Computed values

PET-OMAD-S (machine-learned potential) predicts that a S_Te center (site 3 of 3) in BiTe (P-3m1) (substitution level 1/18) (remark: doubtful: it includes the strain energy of another functional's geometry) has an energy of substitution of -0.07 eV. MACE-MPA-0 (machine-learned potential) predicts that Pb substituting for As in SrInAl2As (P3m1) (1 in 6) has an energy of substitution of 0.96 eV. optB86b-vdW gives an In_Si center (site 2 of 3) in W2Si3C5 (R3m) (substitution level 1/12) (remark: doubtful: it includes the strain energy of another functional's geometry) an energy of substitution of 3.19 eV. WC predicts that a Ta_Zr center in HfZr2N3 (P-3m1) (substitution level 1/8) (remark: doubtful: it includes the strain energy of another functional's geometry) has an energy of substitution of 1.81 eV. PET-OMAD-S (machine-learned potential) gives a Se_N center in Ca4In2N (I41/amd) (substitution level 1/4) an energy of substitution of -0.14 eV. PET-OMAD-S (machine-learned potential) predicts that an In_Ti center in tetragonal PbTiO3 (P4mm) (substitution level 1/6) (remark: doubtful: it relaxed to a cell whose proportions differ from the given one's by over 8%) has an energy of substitution of 5.91 eV. PBE+D3(BJ) gives a P_C center (site 2 of 5) in SiC (P3m1) (substitution level 1/20) (remark: doubtful: it includes the strain energy of another functional's geometry) an energy of substitution of 2.36 eV. vdW-DF gives S substituting for N (site 4 of 4) in Mg2GeSiN4 (P21) (1 in 16) (remark: doubtful: it includes the strain energy of another functional's geometry) an energy of substitution of 3.01 eV.